Calculated properties

sulfurous anhydride (P42/mnm, tetragonal) was studied in LDA (remark: doubtful: it includes the strain energy of another functional's geometry), where its total energy with respect to the Aea2 structure equals 838.9 meV/atom.